Computed values

compound & space group & method & result \\
\hline
Pd5Pt2Cu5 & C2/m & DFT (r2SCAN) & ħω_p 4.53 eV; root mean square (RMS) electron velocity on the Fermi surface 3.95 ×10⁵ m/s; product of resistivity and mean free path 11.2 ×10⁻¹⁶ Ω m²; min. plasma freq. 3.73 eV; largest principal plasma frequency 4.93 eV; product of resistivity and electron mean free path along the most favourable axis 8.80 ×10⁻¹⁶ Ω m² \\
CsI₂ & No. 12 & r2SCAN+rVV10 & average partial charge on cesium by Bader partitioning 0.83 e; average partial charge on iodine by Bader partitioning -0.41 e \\
N₂Po₃Sr₆ & No. 139 & r2SCAN+rVV10 & electron effective mass m* 0.28 mₑ \\
AgRbSe & No. 187 & r2SCAN+rVV10 & electron effective mass m* 0.10 mₑ \\
BiScSe₃ & No. 160 & r2SCAN+rVV10 & average partial charge on bismuth by Bader partitioning 1.09 e; average partial charge on scandium by Bader partitioning 1.79 e; average partial charge on selenium by Bader partitioning -0.96 e \\
AsCa₂PPt₂ & No. 26 & DFT (r2SCAN) & ratio of absorption cross-section to particle volume for a small sphere suspended in water at wavelengths of 400 to 700 nm 9.5 μm²/μm³; ratio of absorption cross-section to particle volume for a small sphere suspended in water at wavelengths of 700 to 1350 nm 1.4 μm²/μm³ \\
ZrTiPd14 & P4/mmm & DFT (r2SCAN) & dNN(Ti–Pd) 2.74 Å; shortest Pd–Pd bond length 2.75 Å; dNN(Zr–Pd) 2.77 Å \\
CuPdPtSe₄ & No. 74 & DFT (r2SCAN) & number of electrons in occupied 4p states per Se atom 4.4; occupied Se 4p band centre relative to EF -4.09 eV \\